Calculated properties

Calculations on In3Al2As4Sb (Imm2) with HISS+SOC yield an effective mass of electrons of 0.09 m₀.